Calculations on tetragonal bismuth copper oxysulfide [P4/nmm] with GGA-PBE yield a ρ_calc of 8.09 g/cm^3 and a cohesive energy E_c of 3.73 eV per atom.